DFT results

formula & symmetry & system & method & remark & result \\
\hline
Mg₄Ge₃Se₅Te₂ & R3m & -1% isotropic strain within the (0001) plane & DFT-HSE06 & - & volume 22.4 Å³ per atom \\
Sc₂TiNbGe₂ & P4̄m2 & -1.5% isotropic strain within the (001) plane & DFT-PBEsol & - & volume 17.8 Å³ per atom \\
TiCoPtAl & I4̄m2 & - & EAM (force field) & doubtful: it relaxed to a cell whose proportions differ from the given one's by over 8% & volume 14.7 Å³ per atom \\
CaPt₂ZnGa & P4/nmm & - & DFT-r2SCAN & - & density of states within about 0.2 eV of the Fermi level 0.348 states/eV per atom; shear modulus (Hill average) 32.70 GPa; Young's modulus (Hill average) 89.72 GPa; elastic constant C11 144.0 GPa; elastic constant C12 92.23 GPa; elastic constant C13 103.5 GPa \\
CrRhTe & Cmcm & P = 4 GPa & rVV10 & - & bulk modulus 85 GPa \\
TiOsFeAl & F4̄3m & +3.6% isotropic strain within the (001) plane & DFT-r2SCAN & doubtful: the cells may be in different spin or electronic states, so their differences needn't come from the stated change & net moment 0.40 μB per atom \\
CrIr₂Co & Pmmn & - & PET-OMat-S (machine-learned potential) & - & bulk modulus 281 GPa \\
Sn₄PbSiN₂ & P2/m & - & DFT-PBEsol & - & volume 19.5 Å³ per atom \\
cubic perovskite barium bismuth oxide & - & P = 16 GPa & MN12-SX & - & calculated band gap 0.00 eV \\
CuAlSiTe₄ & I4̄ & -1% isotropic strain within the (001) plane & PET-OMAD-S (machine-learned potential) & - & energy relative to the unstrained cell 0.707 meV/atom; mean in-plane stress, positive in tension -0.394 GPa \\
Co₄AgAl₅ & P4/mmm & - & HSE03 & doubtful & volume 12.6 Å³ per atom \\
thiocarbamide & P2₁2₁2 & P = 0.5 GPa & DFT (LDA) & - & volume 9.4 Å³ per atom \\